Computed values

PBEsol predicts that Zn substituting for In in U2Co2In [P4/mbm] (16.7% Zn) has a density of states within about 0.4 eV of the Fermi level of 1.952 states/eV per atom.